According to r2SCAN meta-GGA, Cu2Au5Al2 (P1) has a mean Bader basin volume (Cu) of 11.8 Å³, a mean Bader basin volume (Au) of 20.6 Å³ and a mean Bader basin volume (Al) of 6.9 Å³.
At the r2SCAN meta-GGA level, ScFe2BC (Cmcm) shows a mean Bader basin volume (Sc) of 9.4 Å³, a mean Bader basin volume (Fe) of 10.7 Å³, a mean Bader basin volume (B) of 10.8 Å³ and a mean Bader basin volume (C) of 12.1 Å³.